DFT results

When YZrFe4 [F-43m] is calculated with r²SCAN, the energy of formation is -0.08 eV per atom.
We ran r²SCAN on orthorhombic Sn₂CoLa [#63] (spin-restricted) and found that its volume is 23.4 Å³ per atom.
When monoclinic Ca₅P₈ [#12] is calculated with r²SCAN, the density is 2.54 g/cm³, the energy above competing phases is -43 meV/atom and the cohesive energy is 3.97 eV/atom.
When Sr2BiRuO6 [C2/m] is calculated with r²SCAN, the largest atomic moment is 1.60 μB, the magnetisation is 0.00 T and the lead of parallel spins over the best other order is -35 meV per magnetic atom.
When orthorhombic Co₅BaP₃ [#63] is calculated with r²SCAN, the density is 7.10 g/cm³, the energy above competing phases is 95 meV/atom, the cohesive energy is 4.52 eV/atom and the states at Fermi level is 0.32 per eV per atom.
We ran r²SCAN on the (331) surface of Ta2WRe [Fm-3m] and found that its work function is 4.44 eV.
We ran r²SCAN on orthorhombic Cu₂Sr₃O₅ [#71] (spin-restricted) and found that its calculated band gap is 0.00 eV.
We ran r2SCAN+U on trirutile Fe₂LiF₆ [#102] and found that its largest atomic moment is 4.08 μB, its magnetisation is 0.00 T and its lead of parallel spins over the best other order is -36 meV per magnetic atom.
We ran r²SCAN on inverse Heusler Mn2CoSi [F-43m] and found that its bulk modulus is 167 GPa.
We ran r2SCAN+U on tetragonal Fe₈MnZn₃O₁₆ [#115] and found that its shear modulus is 72 GPa and its Young's modulus is 192 GPa.
We ran r²SCAN on tetragonal SnAlV₄ [#123] and found that its net moment is 0.00 μB per atom.
When trigonal calcium phosphide (Ca₃P₂) [#164] is calculated with r²SCAN, the shear modulus is 22 GPa and the Young's modulus is 57 GPa.